Computed values

Formula & Symmetry & Functional & Result \\
\hline
SrS3 & Aea2 & HSE06 & calculated direct band gap 2.02 eV; calculated band-gap energy (incl. SOC) 2.02 eV \\
Ti2RhSi2 & P4/mbm & r2SCAN & C_abs/V of a small sphere in water (400–700 nm) 11 μm²/μm³; C_abs/V of a small sphere in water (700–1350 nm) 4.1 μm²/μm³ \\
Lu2Sc3S6 & C2/m & r2SCAN & plasma energy 4.26 eV; r.m.s. Fermi speed 5.77 ×10⁵ m/s; bulk resistivity × electron mean free path 16.4 ×10⁻¹⁶ Ω m²; minimum unscreened plasma frequency 3.92 eV; ħω_p (max) 4.53 eV; ρλ product along the best axis 14.4 ×10⁻¹⁶ Ω m² \\
ZrCo2GaAl4 & I4/mmm & r2SCAN & D(EF) 0.36 per eV per atom \\
LaAu7Ga5 & Imm2 & r2SCAN & plasma energy 3.91 eV; r.m.s. Fermi speed 6.68 ×10⁵ m/s; bulk resistivity × electron mean free path 22.9 ×10⁻¹⁶ Ω m²; minimum unscreened plasma frequency 3.17 eV; ħω_p (max) 5.02 eV; ρλ product along the best axis 15.0 ×10⁻¹⁶ Ω m² \\
La7Pt5Ag & Cmcm & r2SCAN & average QTAIM charge of La 1.44 e; average QTAIM charge of Pt -1.72 e; average QTAIM charge of Ag -1.51 e \\
La6Ga11TaO28 & C2 & r2SCAN & energy spacing of the two uppermost valence bands 0.00 eV \\
HgInUBr6 & P-31c & r²SCAN+U & in-plane electron effective mass m*ab 13 m₀; me*[001] 29 m₀ \\